First-principles data

1. TiNiAl6 in C2/m: r²SCAN+rVV10 density of states N(E) averaged over approximately E$_F$ ± 0.2 eV 0.373 states/eV per atom